compound	system	functional	result
α-cristobalite SiO$_2$(101) surface with 4.9 single silanols/nm²	etch step (*NH)(*O)2SiF + HF(g) + H2O(g) → (*NH)(*O)SiF2 + *OH + H2O(g) (HF breaking the Si-O back bond, with H2O as the proton's relay; NH in place of one of the site's O neighbours), supercell cross-section 1.63 nm²	r2SCAN+rVV10	length of the new Si-F bond in the product 1.58 Å; length of the new O-H bond in the product 0.96 Å
Si(111), with one H on each top Si atom	etch step (*Si)3SiF + F2(g) → (*Si)2SiF2 + *SiF (F2 breaking the Si-Si back bond), 1.15 nm² cell	r2SCAN+rVV10	length of the new Si-F bond in the product (shorter of two) 1.61 Å; length of the new Si-F bond in the product (longer of two) 1.66 Å